DFT results

Pt/a-ZrO₂/Pt junction with (111)-oriented electrodes, Zr atom (bonded to 6 O at 1.99 to 2.43 Å and 1 Pt at 3.26 Å; 2.9 Å into the amorphous ZrO2 from the electrode's outer plane) in a stack
functional: PBEsol ΔSCF on r2SCAN geometries
remark: atoms' shifts narrowly missed their lab check; one small model of the interface; the oxide's binding energies are probably too high
ΔBE (Zr 3d, Fermi-referenced solid minus vacuum-referenced ZrF₄ gas): -10.05 eV

TiN(001)/m-ZrO₂(010)/TiN(001) stack, Zr atom (bonded to 6 O at 1.99 to 2.35 Å and 1 N at 2.62 Å; 2.7 Å into the monoclinic ZrO2(010) from the electrode's outer plane) in a stack
functional: LAK ΔSCF on r2SCAN geometries
remark: atoms' shifts narrowly missed their lab check; one small model of the interface; the stack has a lower, rebuilt form; the stack's own moments are left out; a final state screened by an electron from the metal, up to 1 eV under the poorly screened one; the oxide's binding energies are probably too high
ΔBE (Zr 3d, Fermi-referenced solid minus vacuum-referenced ZrF₄ gas): -8.79 eV

orthorhombic Hf₀.₅Zr₀.₅O₂ MIM structure (W(001) electrodes, O excess of 6.0 atoms/nm²), Zr atom (bonded to 7 O at 2.08 to 2.25 Å and 1 H at 2.38 Å; bonded to the added H; 2.7 Å into the orthorhombic Hf0.5Zr0.5O2 from the electrode's outer plane that the polarization points towards) at interstitial H (0.4 Å outside the electrode's outer plane that the polarization points towards) in a stack
functional: r2SCAN ΔSCF
remark: atoms' shifts narrowly missed their lab check; one small model of the interface; the stack has a lower, rebuilt form; a final state screened by an electron from the metal, up to 1 eV under the poorly screened one; the oxide's binding energies are probably too high
ΔBE (Zr 3d, Fermi-referenced solid minus vacuum-referenced ZrF₄ gas): -9.32 eV